Computed values

When a (110) surface slab of MnNi₂Si (approximately 8 Å thick, with Fe on the outermost Mn sites) is calculated with GGA-PBE, the mean distance to the nearest neighbour is 2.420 Å, the height between the outermost atoms is 6.343 Å and the distance from a replaced site to the nearest atom of the rest of the film is 2.482 Å.

When a neutral missing magnesium atom (V(Mg)) in rhombohedral Li₄CaMgSi₂ [R3m] (32-atom host supercell) is calculated with GGA-PBEsol, the mean outward shift of the defect site's first shell of neighbours is -0.165 Å and the largest shift of a host atom is 1.345 Å.

We ran optB88-vdW on the (11-20) surface of Pb2SSe [R-3m] (4.3 Å film) and found that its electron affinity is 3.3 eV.

We ran GGA-PBE on orthorhombic TiWSi₄ [F222] and found that its volume is 14 Å³ per atom.